[r2SCAN] m-zirconia, tin atom occupying a zirconium lattice site: distance between Sn and its nearest neighbor O in the -2 charge state = 2.15 angstrom, off-centre displacement of the Sn atom at charge -2 = 0.12 angstrom
[LAK ΔSCF on r²SCAN geometries] low-density a-InGaZnO4 (ρ = 5.53 g/cm³), In atom (with a share of the trapped electrons; neighbours O at 2.09, 2.23, 2.31 and 2.42 Å; nearest metal Zn at 2.79 Å; 1.69 Å from the defect) at an O vacancy holding one H (charge -1; as H on metal; the missing O was bonded to 2 In and 1 Zn; nearest metals Zn at 1.7 Å, In at 1.7 Å, In at 2.3 Å, Zn at 3.2 Å and In at 3.3 Å) (remark: not checked against measurements; a learned potential made the glass; metals trap two of the electrons, and in HSE06 such forms are almost never as stable as charge +1; without the cell's charged background, about 0.2 eV higher per unit of positive charge): core-electron binding energy shift ΔCEBE of In 3d from the In mean in the defect-free film = -0.51 eV
[ωB97M-V//ωB97X-D3(BJ)] gaseous MoOFCl⁻, anion of: chlorofluorooxomolybdenum: spin multiplicity of the ground state = 2
[rev-vdW-DF2] reaction SiH3N(CH3)2* → SiH2N(CH3)2* + H* on Co/Si-terminated CoSi(100) precovered with 1.3 iPr-amd per nm², 1.56 nm² cell, iPr-amd: N,N'-diisopropylacetamidinate (remark: this method missed its lab check on clean surfaces' barriers): transition-state energy relative to the gas-phase reactant = -1.15 eV
[ωB97M-V//ωB97X-D3(BJ)] the gas-phase dissociative electron attachment e⁻ + IrOBr3 → IrBr3 + O⁻ (remark: not checked against measurements; unsure, as CCSD(T) disagrees): thermochemical threshold at 0 K = 2.33 eV
[RPBE] a single Cu adatom on one layer of pseudomorphic Ni on Cu(111) (remark: the same calculation in r2SCAN+rVV10 missed its lab check on metal adatoms; the added element's arrangement is assumed): Ead, free-atom reference (negative for exothermic adsorption) = -2.546 eV
[r²SCAN+rVV10] SiCl4 adsorbed on aminated monoclinic HfO2(001), with 3.8 bridging NH2 and 3.8 bridging OH per nm², coverage 0.95 per nm², intact (remark: the surface is metastable, as it has a lower form): length of the shortest adsorbate-to-surface Cl-Hf bond = 2.77 angstrom, length of the shortest adsorbate-to-surface Si-O bond = 1.66 angstrom, min. d(H···Cl), H-bond with surface N-H as the donor = 2.23 angstrom, largest Δd(Si-Cl) on adsorption = 0.316 angstrom
[ωB97X-D3(BJ)] gaseous tBuSH⁺, doublet, cation of: tert-butanethiol: zero-point energy = 3.550 eV
[rev-vdW-DF2] bare buckled-dimer Si(100)-p(2×2) surface, band of the rock of CH3 bonded to Si (the highest in wavenumber of 3 such; 3 modes per cell) at the reacting site after the step SiMe3(NMe2) → SiMe3* + NMe2*, 1.2 nm² cell (remark: the product may have lower forms): intensity-weighted mean harmonic frequency = 826 cm⁻¹
[r²SCAN on HSE06 geometries] beta-silicon nitride, boron atom occupying a silicon lattice site neighboring a boron atom occupying a silicon lattice site, charge -1, spin 1/2, about Cs symmetry, nucleus: Si with 4 N at 1.73 to 1.76 Å, 3.28 Å from the atom with the most spin, mean of 4 alike: spin density integrated over the atom's Voronoi cell = 0.000 electrons
[harmonic transition-state theory on r²SCAN+rVV10//rev-vdW-DF2] surface step CH3N(CH)CH2* + O* → CH3N(C)CH2* + OH* on the (110) face of molybdenum (remark: the same calculation in rev-vdW-DF2 missed its lab check on barriers): log₁₀(k1/s⁻¹), forward step, per site with θ = 1 for each adsorbed reactant, T = 200 °C = 0.9, log₁₀(k1/s⁻¹), forward step, per site with θ = 1 for each adsorbed reactant, T = 300 °C = 3.0, log₁₀(k1/s⁻¹), forward step, per site with θ = 1 for each adsorbed reactant, T = 400 °C = 4.5, common logarithm of the rate constant of the back reaction in s⁻¹ per site, at 300 °C and unit coverages = 9.8
[ωB97M-V//r²SCAN+rVV10] RuCpEt(CO)2 adsorbed on hydroxylated anatase TiO2(001), with 4.7 terminal OH per nm², coverage 0.78 per nm², intact (remark: not checked against measurements; the real surface's reconstruction is left out): adsorption energy (negative if bound) = -0.85 eV
[r2SCAN] non-crystalline In–Ga–Zn oxide with [In]:[Ga]:[Zn] = 4:2:3, O atom (bonded to 3 In; 2.86 Å from the defect) at an O vacancy (charge +2; the missing O was bonded to 3 In; nearest metals In at 2.3 Å, In at 2.4 Å, In at 2.7 Å, Ga at 3.0 Å and Zn at 3.1 Å) (remark: not checked against measurements; a learned potential made the glass; includes a lasting rearrangement of the glass; without the cell's charged background, about 0.2 eV higher per unit of positive charge; with the core hole its sign may differ): initial-state contribution to the O 1s binding energy shift from the average over O atoms in the defect-free film = -0.33 eV, initial-state chemical shift of the O 1s XPS binding energy from the same atom's defect-free value = 0.27 eV
[ωB97M-V//ωB97X-D3(BJ)] Zr(OH) + F⁺ dissociation channel of isolated ZrF(OH)⁺ (remark: not checked against measurements): 0 K dissociation energy = 17.42 eV
[rev-vdW-DF2] C2 adsorbed on N-precovered Ru(0001) with 5.9 N atoms per nm², 1.02 nm² cell (remark: the layer rearranges into a higher form than its reference, and a lower one may exist): adsorbate net charge from Bader charge analysis = -0.79 e, adsorbate-induced work function change = 0.11 eV, largest harmonic frequency of the adsorbed species = 1422 cm⁻¹
[PBEsol on r²SCAN geometries] nickel monoaluminide (NiAl) [Pm-3m], vacancy-assisted gallium migration, on Ni's site, paired with a vacancy of Ni (remark: not checked against measurements): impurity–vacancy binding energy (positive if attractive) = 0.09 eV
[harmonic transition-state theory on r²SCAN+rVV10//rev-vdW-DF2] surface reaction NiCl2* + SiH3* ⟶ NiCl* + SiH3Cl* on the Ni/Si-terminated NiSi(111) slab (remark: the same calculation in rev-vdW-DF2 missed its lab check on barriers; a lower minimum lies just before the saddle; further bonds break past the saddle): log₁₀(k1/s⁻¹), forward step, per site with θ = 1 for each adsorbed reactant, T = 200 °C = 5.6, log₁₀(k1/s⁻¹), forward step, per site with θ = 1 for each adsorbed reactant, T = 300 °C = 7.1, log₁₀(k1/s⁻¹), forward step, per site with θ = 1 for each adsorbed reactant, T = 400 °C = 8.2
[r²SCAN-D4/SMD//B3LYP-D4 with 12 explicit outer waters] aqueous half-reaction [Ru(HO2)2(H2O)4]²⁺ + e⁻ ⇌ [Ru(HO2)2(H2O)4]⁺, ligand, in any protonation state: peroxide (remark: the method's mean absolute error on like measurements is 0.30 V): standard reduction potential E° versus the standard hydrogen electrode = 0.72 V
[r²SCAN ΔSCF on r²SCAN+rVV10 geometries] gaseous tetrakis(ethylmethylamido)zirconium (Zr(NEtMe)4), C atom (bonded to 3 H and C; one of 4 alike), isolated molecule (remark: its lab check passed, but lacked some of these elements): C 1s XPS binding energy on the vacuum scale with single-line experimental calibration = 290.08 eV, shift in C 1s core ionisation energy relative to carbon attached to 4 H in CH4 gas = -0.76 eV, initial-state part of BE(C 1s) − BE(1s of C bonded to 4 H in CH4 gas) = 0.11 eV, final-state component ΔE_final of the C 1s shift from C bonded to 4 H in CH4 gas = -0.87 eV
[rev-vdW-DF2//r²SCAN+rVV10] Ge-monolayer-covered Si(001)-(2×1), H-terminated except at the reaction site, reaction Cl* + H* → HCl(g) (recombinative desorption) with one atom from each of two neighbouring top atoms that aren't dimerised (GeH-Cl and GeH-H), 2.36 nm² cell (remark: not checked against measurements): ΔE to the non-interacting products (reaction energy) = 0.42 eV
[rev-vdW-DF2] the reaction CH3NCH* → CH3N* + CH* on Si-terminated CoSi2(111) (remark: not checked against measurements): reaction energy for separately adsorbed reactants and products = 1.09 eV
[LAK on r²SCAN geometries] non-crystalline In–Ga–Zn oxide with [In]:[Ga]:[Zn] = 10:1:1, O atom (bonded to 4 In; 3.19 Å from the defect) at an O vacancy holding two H (charge +2; as one H on metal and a hydroxyl; the missing O was bonded to 2 In, 1 Ga and 1 Zn; nearest metals In at 2.1 Å, Zn at 2.2 Å, In at 2.2 Å, Ga at 2.4 Å and Ga at 3.7 Å) (remark: such values missed their lab check; a learned potential made the glass): electric quadrupole coupling constant C_Q of the O-17 nucleus = -2.85 MHz
[PBE0-D3(BJ)//ωB97X-D3(BJ)] the gas-phase dissociative ionization e⁻ + LaCl3(NHMe2) → LaCl3⁺ + HNMe2 + 2 e⁻ (remark: not checked against measurements): thermochemical threshold at 0 K = 11.37 eV
[HSE06] α-quartz silica [P3_221], aluminum atom occupying a silicon lattice site neighboring an arsenic atom occupying a silicon lattice site, charge +1, spin 1/2, about C1 symmetry, nucleus: O with 1 Si at 1.60 Å and 1 Al at 1.68 Å, 2.77 Å from the atom with the most spin (remark: HSE06, which gave the structure, may spread the hole too far): integrated p spin density inside the atomic PAW sphere = 0.067 electrons